First-principles data

ferric antimonate (FeSbO4) (I4_1md); PBE0; magnetic moment per atom: 0.00 μB per atom
Lu3MnC4 (Immm); r²SCAN; magnetic moment per atom: 0.00 μB per atom
LuOs3B2 (P6/mmm); r²SCAN; magnetic moment per atom: 0.00 μB per atom
Lu3GeN (Pm-3m); PBE; magnetic moment per atom: 0.00 μB per atom
half-Heusler lithium zinc nitride; HSE06; magnetic moment per atom: 0.00 μB per atom
C3H3S2I (P-1); HSE06+D3; magnetic moment per atom: 0.00 μB per atom
BeNb4Te2Cl2 (I4/mmm); r2SCAN+rVV10; magnetic moment per atom: 0.00 μB per atom
LiCaC2N (C2/m); r²SCAN; magnetic moment per atom: 0.00 μB per atom
CsBi (P2_12_12_1); HSE06+D3; magnetic moment per atom: 0.00 μB per atom
Ag2RuTaO6 (R-3); r²SCAN; magnetic moment per atom: 0.00 μB per atom
TiCoOsGa (F-43m); r²SCAN; magnetic moment per atom: 0.00 μB per atom
LaCoSi (P4/nmm); PBEsol (remark: the magnetic order is undecided); magnetic moment per atom: 0.09 μB per atom
Na2CdO2 (Pbcn); PBE; magnetic moment per atom: 0.00 μB per atom
AlOBr (Pmmn); r²SCAN; magnetic moment per atom: 0.00 μB per atom
CoIrP (Pnma); r²SCAN (remark: the magnetic order is undecided); magnetic moment per atom: 0.43 μB per atom
cesium lanthanum lithium bromide (Cs2LiLaBr6) (P-3m1); r2SCAN+rVV10; magnetic moment per atom: 0.00 μB per atom
Li4Pd2PbGe (I-42d); r²SCAN; magnetic moment per atom: 0.00 μB per atom
MgCrSb (P4/nmm); r2SCAN+rVV10; magnetic moment per atom: 0.00 μB per atom
NaAlSn5 (P1); PBE; magnetic moment per atom: 0.00 μB per atom
FeBe4Al (F-43m); r²SCAN; magnetic moment per atom: 0.00 μB per atom
LaYAu2Ge2 (P-6m2); r²SCAN; magnetic moment per atom: 0.00 μB per atom
LiDySb2 (P4/nmm); r²SCAN (remark: 4f moments left out); magnetic moment per atom: 0.00 μB per atom
Na2CuCoF6 (P1); r²SCAN; magnetic moment per atom: 0.20 μB per atom
Tl2CuNiCl6 (Cmcm); r2SCAN+U; magnetic moment per atom: 0.00 μB per atom